TaRu2 in I41/amd, (001) surface, 12.0 Å film / HSE06 / density of states within about 0.2 eV of the Fermi level 0.565 states/eV per atom
BaDy2NiO5 in Immm, no. 71, (100) surface, 7.5 Å film / PBEsol / density of states within about 0.2 eV of the Fermi level 1.440 states/eV per atom / spin polarisation near the Fermi level -99.93 % / largest spin moment on one atom 4.875 μB
Mg3PtGa3Ge2 in P-62m, no. 189 / HSE06 / density of states within about 0.2 eV of the Fermi level 0.150 states/eV per atom
MoAs2 in C2/m, no. 12 / OFR2 / density of states within about 0.2 eV of the Fermi level 0.358 states/eV per atom
Ag4Al3, (100)-oriented film, about 11 Å thick ({211} on the underlying cubic axes), with Cu for the outermost Ag / r2SCAN / density of states within about 0.2 eV of the Fermi level 0.346 states/eV per atom
MgSc3Pd2 in P4/mmm, no. 123, (110) surface, 11.9 Å film / PBEsol / density of states within about 0.2 eV of the Fermi level 0.926 states/eV per atom
Ta2W4Mo in Cm, (010) surface, 11.2 Å film / MGGAC / density of states within about 0.2 eV of the Fermi level 0.549 states/eV per atom
AuSn in P4/mmm, no. 123, (110) surface, 19.5 Å film / PBEsol+D3(BJ) / density of states within about 0.2 eV of the Fermi level 0.412 states/eV per atom
Ti5In in Amm2, no. 38 / HSE06 / density of states within about 0.2 eV of the Fermi level 0.670 states/eV per atom
MgCuSb in P63mc / MS0 / density of states within about 0.2 eV of the Fermi level 0.144 states/eV per atom
Ca2Cu2Ga in Immm, no. 71, (100) surface, 4.2 Å film / PBEsol / density of states within about 0.2 eV of the Fermi level 0.653 states/eV per atom
Sc2VC2 in C2/c, no. 15, (010) surface, 19.3 Å film / HSE06 / density of states within about 0.2 eV of the Fermi level 0.421 states/eV per atom
SrCaAuAl in Amm2, no. 38, (010) surface, 4.4 Å film / BLYP (remark: doubtful) / density of states within about 0.2 eV of the Fermi level 0.803 states/eV per atom
Pd2AgCuIn in R3m, no. 160, (11-20) surface, 7.2 Å film / r2SCAN (remark: doubtful) / density of states within about 0.2 eV of the Fermi level 0.454 states/eV per atom
La6RhSn2 in P-62m, no. 189, (10-10) surface, 7.3 Å film / BLYP / density of states within about 0.2 eV of the Fermi level 1.126 states/eV per atom
La3Pt2Cu4 in C2/m, no. 12, (001) surface, 8.0 Å film / r2SCAN / density of states within about 0.2 eV of the Fermi level 0.647 states/eV per atom